First-principles data

We ran PET-MAD-S 1.6 (machine-learned potential) on In2Ga2Sb3P (R3m) and found that its Debye temperature from elastic constants is 226.5 K.

We ran GGA-PBE on tetragonal As1 Ga2 N1 (P-4m2, tetragonal) and found that its calculated band-gap energy is 0.00 eV.

When monoclinic S3 Se2 Te1 W3 (Cm, monoclinic) is calculated with PET-OMAD-S+D3(BJ) (machine-learned potential) (remark: without LO-TO splitting), the highest phonon wavenumber at q = 0 (without LO–TO splitting) is 414 cm^-1.

When Pb replacing In (next to 1 As and 3 Sb) in trigonal As1 In3 P1 Sb1 (P3m1, trigonal) (1 out of 12) is calculated with GGA-PBEsol, the cell parameter a is 4.385 Å, the c-axis length is 10.74 Å, the doped-site bond distance d_avg, averaged over the 4 nearest neighbours is 2.836 Å and the change in average atomic volume is 1.629 %.

When the (001) surface plane of monoclinic Cl1 Hg2 P3 (C2/c, monoclinic) (3.7 Å thick) is calculated with PBE+D3, the EA is 3.38 eV.

When the (11-20) surface plane of trigonal La1 O3 Y1 (P3m1, trigonal) (7.6 Å thick) is calculated with HSE06@PBE, the calculated band-gap energy is 4.27 eV.

We ran WC+SOC on the (001) surface plane of rocksalt HfC (Fm-3m, cubic) (9.3 Å thick) and found that its work function Φ is 4.02 eV. In experiments on HfC (Fm-3m), the work function is 3.47 eV (298 K).

When the neutral Al vacancy in wurtzite AlAs (P63mc, hexagonal) (As-rich environment, 48 atoms per supercell) is calculated with PET-OMat-S (machine-learned potential), the formation energy is 2.96 eV.